First-principles data

AlAs3In4N2 (R3m); SevenNet-l3i5 (machine-learned potential); elastic constant C44: 17.91 GPa; Poisson's ratio (Voigt–Reuss–Hill average): 0.353; Vickers hardness (empirical model): 3.187 GPa; longitudinal wave velocity of the polycrystalline aggregate: 4.117 km s⁻¹; speed of sound (shear waves, polycrystal): 1.961 km s⁻¹; elastic-constant Debye temperature T_D: 233.1 K
CsH2KPd (R3m); PET-OMat-S (machine-learned potential); elastic constant C44: 4.73 GPa; Poisson's ratio (Voigt–Reuss–Hill average): 0.340; longitudinal wave velocity of the polycrystalline aggregate: 2.327 km s⁻¹; speed of sound (shear waves, polycrystal): 1.146 km s⁻¹; elastic-constant Debye temperature T_D: 123.1 K
BaLaP2Pd2 (P-3m1); PET-OMat-S (machine-learned potential); elastic constant C44: 27.39 GPa; Poisson's ratio (Voigt–Reuss–Hill average): 0.337; longitudinal wave velocity of the polycrystalline aggregate: 4.178 km s⁻¹; speed of sound (shear waves, polycrystal): 2.074 km s⁻¹; elastic-constant Debye temperature T_D: 243.4 K
Pd2PtSn (P4/mmm); MACE-MPA-0 (machine-learned potential); elastic constant C44: 68.17 GPa; Poisson's ratio (Voigt–Reuss–Hill average): 0.347; longitudinal wave velocity of the polycrystalline aggregate: 4.263 km s⁻¹; speed of sound (shear waves, polycrystal): 2.064 km s⁻¹; elastic-constant Debye temperature T_D: 270.3 K
ordered Cs0.5Na0.5CdSb (P-3m1); SevenNet-l3i5 (machine-learned potential); elastic constant C44: 7.97 GPa; Poisson's ratio (Voigt–Reuss–Hill average): 0.281; longitudinal wave velocity of the polycrystalline aggregate: 2.441 km s⁻¹; speed of sound (shear waves, polycrystal): 1.348 km s⁻¹; elastic-constant Debye temperature T_D: 138.2 K
Mg5Se2Te4Zn (P3m1); PET-OMAD-S (machine-learned potential); elastic constant C44: 9.49 GPa; Poisson's ratio (Voigt–Reuss–Hill average): 0.365; longitudinal wave velocity of the polycrystalline aggregate: 3.723 km s⁻¹; speed of sound (shear waves, polycrystal): 1.717 km s⁻¹; elastic-constant Debye temperature T_D: 185.5 K
AsBeLi (P63mc); PET-OMAD-S (machine-learned potential); elastic constant C44: 61.08 GPa; Poisson's ratio (Voigt–Reuss–Hill average): 0.157; longitudinal wave velocity of the polycrystalline aggregate: 6.200 km s⁻¹; speed of sound (shear waves, polycrystal): 3.953 km s⁻¹; elastic-constant Debye temperature T_D: 547.6 K
Hg7S5Te2 (R3m); Stillinger-Weber (force field); elastic constant C44: 18.15 GPa; Poisson's ratio (Voigt–Reuss–Hill average): 0.356; longitudinal wave velocity of the polycrystalline aggregate: 3.224 km s⁻¹; speed of sound (shear waves, polycrystal): 1.524 km s⁻¹; elastic-constant Debye temperature T_D: 169.7 K